amorphous In-Ga mixed oxide with a molar In-to-Ga ratio of 1:1, O atom (bonded to 2 In and 1 Ga at 1.81 to 2.18 Å), sample 7, generated by quenching, no defect introduced by LAK on r2SCAN geometries (remark: such values missed their lab check; a learned potential made the glass) => ¹⁷O quadrupole coupling C_Q (eQV_zz/h) 6.15 MHz
amorphous In-Ga mixed oxide with a molar In-to-Ga ratio of 2:1, O atom (bonded to 1 In and 2 Ga at 1.83 to 2.15 Å), sample 8, generated by quenching, no defect introduced by LAK on r2SCAN geometries (remark: such values missed their lab check; a learned potential made the glass) => ¹⁷O quadrupole coupling C_Q (eQV_zz/h) 4.88 MHz
amorphous In-Ga mixed oxide with a molar In-to-Ga ratio of 3:1, O atom (bonded to 3 In and 1 Ga; 2.41 Å from the defect) at an O vacancy (charge +2; the missing O was bonded to 3 In and 1 Ga; nearest metals Ga at 2.0 Å, In at 2.3 Å, In at 2.7 Å, In at 2.8 Å and In at 3.1 Å) by DFT (r2SCAN) (remark: such values missed their lab check; a learned potential made the glass) => ¹⁷O quadrupole coupling C_Q (eQV_zz/h) 3.05 MHz, EFG asymmetry parameter η 0.70
amorphous InGaZnO_x (In/Ga/Zn molar ratio 1/4/1), O atom (bonded to 3 Ga and 1 Zn; 3.49 Å from the defect) at an O vacancy holding two H (charge 0; as two H on metals; the missing O was bonded to 1 In, 1 Ga and 2 Zn; nearest metals Zn at 1.9 Å, Zn at 2.0 Å, In at 2.2 Å, Ga at 2.3 Å and Ga at 3.6 Å) by HSE06 on r2SCAN geometries (remark: such values missed their lab check; a learned potential made the glass; includes a lasting rearrangement of the glass) => ¹⁷O quadrupole coupling C_Q (eQV_zz/h) -3.04 MHz
amorphous In-Zn mixed oxide with a molar In-to-Zn ratio of 1:2, O atom (bonded to 1 In and 3 Zn; 2.88 Å from the defect) at an O vacancy holding one H (charge -1; as H on metal; the missing O was bonded to 4 Zn; nearest metals Zn at 1.7 Å, Zn at 1.8 Å, Zn at 2.3 Å, Zn at 3.2 Å and Zn at 3.4 Å) by DFT (r2SCAN) (remark: such values missed their lab check; a learned potential made the glass; it may ionize in a larger cell; metals trap two of the electrons, and in HSE06 such forms are almost never as stable as charge +1; includes a lasting rearrangement of the glass) => ¹⁷O quadrupole coupling C_Q (eQV_zz/h) -2.67 MHz, EFG asymmetry parameter η 0.30
amorphous InGaZnO_x (In/Ga/Zn molar ratio 1/2/1), O atom (bonded to 4 In; 2.93 Å from the defect) at an O vacancy with one H 3.9 Å away (charge -1; as H on metal; the missing O was bonded to 1 In, 2 Ga and 1 Zn; the metals nearest to the vacant site are Ga at 1.8 Å, In at 2.0 Å, In at 2.2 Å, Zn at 2.5 Å and In at 3.2 Å) by DFT (r2SCAN) (remark: such values missed their lab check; a learned potential made the glass; the structure isn't a minimum in HSE06; metals trap two of the electrons, and in HSE06 such forms are almost never as stable as charge +1) => ¹⁷O quadrupole coupling C_Q (eQV_zz/h) 2.43 MHz, EFG asymmetry parameter η 0.56
amorphous InGaZnO_x (In/Ga/Zn molar ratio 2/1/3), O atom (bonded to 4 Zn; 2.96 Å from the defect) at interstitial H (charge -1; as H on metal; nearest metals Zn at 1.7 Å, Zn at 1.8 Å, Zn at 1.9 Å, Ga at 3.5 Å and In at 3.5 Å) by HSE06 on r2SCAN geometries (remark: such values missed their lab check; a learned potential made the glass; usually not the lowest form at this charge; includes a lasting rearrangement of the glass; the sign means little, as η is near 1) => ¹⁷O quadrupole coupling C_Q (eQV_zz/h) 1.94 MHz
amorphous In-Ga mixed oxide with a molar In-to-Ga ratio of 1:5, O atom (bonded to 1 In and 2 Ga; 2.79 Å from the defect) at an O vacancy (charge +2; the missing O was bonded to 1 In and 2 Ga; nearest metals Ga at 1.9 Å, In at 2.2 Å, Ga at 2.3 Å, Ga at 3.2 Å and Ga at 3.3 Å) by DFT (r2SCAN) (remark: such values missed their lab check; a learned potential made the glass) => ¹⁷O quadrupole coupling C_Q (eQV_zz/h) 5.97 MHz, EFG asymmetry parameter η 0.39
amorphous Ga-Zn oxide (Ga:Zn = 1:1), O atom (bonded to 1 Ga and 3 Zn; 3.36 Å from the defect) at an O vacancy holding two H (charge +2; as one H on metal and a hydroxyl; the missing O was bonded to 1 Ga and 2 Zn; nearest metals Ga at 1.7 Å, Zn at 2.1 Å, Zn at 2.1 Å, Zn at 2.9 Å and Zn at 3.8 Å) by HSE06 on r2SCAN geometries (remark: such values missed their lab check; a learned potential made the glass) => ¹⁷O quadrupole coupling C_Q (eQV_zz/h) 3.28 MHz
amorphous In-Ga-Zn oxide (In:Ga:Zn = 10:1:1), O atom (bonded to 3 In and 1 Zn; 2.64 Å from the defect) at an O vacancy with one H 2.5 Å away (charge -1; as H on metal; the missing O was bonded to 2 In and 1 Ga; the metals nearest to the vacant site are In at 1.4 Å, Ga at 1.6 Å, In at 2.2 Å, In at 3.2 Å and In at 3.5 Å) by DFT (r2SCAN) (remark: such values missed their lab check; a learned potential made the glass; metals trap two of the electrons, and in HSE06 such forms are almost never as stable as charge +1) => ¹⁷O quadrupole coupling C_Q (eQV_zz/h) 3.35 MHz, EFG asymmetry parameter η 0.40
amorphous InGaZnO_x (In/Ga/Zn molar ratio 2/1/2), O atom (bonded to 1 In, 1 Ga and 1 Zn; 3.00 Å from the defect) at an O vacancy holding two H (charge +2; as one H on metal and a hydroxyl; the missing O was bonded to 1 In, 1 Ga and 1 Zn; nearest metals Ga at 1.7 Å, In at 2.3 Å, Zn at 2.4 Å, In at 3.3 Å and Zn at 3.4 Å) by HSE06 on r2SCAN geometries (remark: such values missed their lab check; a learned potential made the glass) => ¹⁷O quadrupole coupling C_Q (eQV_zz/h) 4.27 MHz
amorphous Ga₂O₃ (a-Ga₂O₃), O atom (bonded to 3 Ga at 1.81 to 2.05 Å) (the lower in coupling of 2 such), sample 8, generated by quenching, no defect introduced by r2SCAN with semicore states (remark: such values missed their lab check; a learned potential made the glass) => ¹⁷O quadrupole coupling C_Q (eQV_zz/h) 4.93 MHz
amorphous InGaZnO_x (In/Ga/Zn molar ratio 1/3/2), O atom (bonded to 1 In, 1 Ga and 1 Zn at 1.86 to 2.08 Å), sample 6, generated by quenching, no defect introduced by LAK on r2SCAN geometries (remark: such values missed their lab check; a learned potential made the glass) => ¹⁷O quadrupole coupling C_Q (eQV_zz/h) 6.16 MHz
amorphous Ga-Zn mixed oxide with a molar Ga-to-Zn ratio of 1:2, O atom (bonded to 4 Zn; 3.41 Å from the defect) at an O vacancy (charge +2; the missing O was bonded to 1 Ga and 2 Zn; nearest metals Zn at 1.7 Å, Ga at 2.6 Å, Zn at 3.1 Å, Zn at 3.2 Å and Ga at 3.3 Å) by HSE06 on r2SCAN geometries (remark: such values missed their lab check; a learned potential made the glass) => ¹⁷O quadrupole coupling C_Q (eQV_zz/h) -2.41 MHz
amorphous Ga-Zn mixed oxide with a molar Ga-to-Zn ratio of 5:1, O atom (bonded to 2 Ga; 2.38 Å from the defect) at interstitial H (charge -1; as a hydroxyl; nearest metals Zn at 2.5 Å, Ga at 2.5 Å, Zn at 2.6 Å, Ga at 2.8 Å and Ga at 3.0 Å) by LAK on r2SCAN geometries (remark: such values missed their lab check; a learned potential made the glass; metals trap two of the electrons) => ¹⁷O quadrupole coupling C_Q (eQV_zz/h) 5.27 MHz
amorphous InGaZnO_x (In/Ga/Zn molar ratio 2/3/1), O atom (neighbours Ga at 1.92 Å (which has 4 O), Ga at 1.99 Å (5 O), In at 2.29 Å (5 O), In at 2.49 Å (5 O); 2.53 Å from the defect) at an O vacancy (charge +2; the missing O was bonded to 2 In and 2 Ga; nearest metals Ga at 2.1 Å, In at 2.3 Å, Ga at 2.4 Å, In at 2.7 Å and Ga at 3.3 Å) by DFT (r2SCAN) (remark: such values missed their lab check; a learned potential made the glass) => ¹⁷O quadrupole coupling C_Q (eQV_zz/h) -2.56 MHz, EFG asymmetry parameter η 0.44